{"compound": "Al2AsGa2NP2", "space_group": "Cm", "method": "LDA", "remark": "doubtful: it includes the strain energy of another functional's geometry", "formation energy per atom [eV/atom]": -0.54}
{"compound": "AsNbPTa", "space_group": "Imm2", "method": "PET-OMAD-S (machine-learned potential)", "remark": "without LO-TO splitting", "highest optical phonon frequency at Γ [1/cm]": 373}
{"compound": "Hf2N5W2Zr", "space_group": "Imm2", "method": "r2SCAN+rVV10", "density of states within about 0.4 eV of the Fermi energy [states/eV per atom]": 0.308}
{"compound": "ZrSnC2", "space_group": "P3m1", "system": "neutral Sn vacancy (site 3 of 4), 48-atom cell", "method": "HSE06", "remark": "doubtful: the moment doesn't fit the electron count, so bands are partly filled on this k-mesh", "theoretical largest energy gap near the Fermi level [eV]": 0.329, "theoretical energy of the lowest unoccupied state relative to the highest occupied state [eV]": 0.000, "total spin moment m_s of the cell [Bohr magnetons]": 1.5, "highest spin magnetic moment among all atomic sites [Bohr magnetons]": 0.405}